First-principles data

compound	symmetry	case	method	result
AgMn(PO4)2	C2/m	-	r2SCAN+U	formation energy -1.92 eV/atom
ordered Hf₂Cd₀.₅Zn₀.₅	Cmmm	(131)-oriented surface	DFT-r2SCAN	work function 4.36 eV
Sc₅Sb₄S	I4/mmm	-	Meep, on r2SCAN	wire-grid extinction ratio at 365 nm 26.7 dB; wire-grid transmittance at 365 nm 65 %
Bi₂CuSe₃Cl	C2/m	-	r2SCAN+rVV10	volume 26.4 Å³/atom
TaO	Pm3̄m	-	DFT-PBEsol	formation energy -2.07 eV/atom
K3BaNb4O12	Im-3m	(211) surface	r2SCAN+rVV10	surface energy 1.25 J/m2
LaPtCd	Cmcm	-	r2SCAN, with independent particles	film's extinction coefficient k at 248 nm 2.12; film's refractive index n at 248 nm 1.56
Mg₆SeS₅	C2/m	-	DFT-HSE06	theoretical band gap 3.54 eV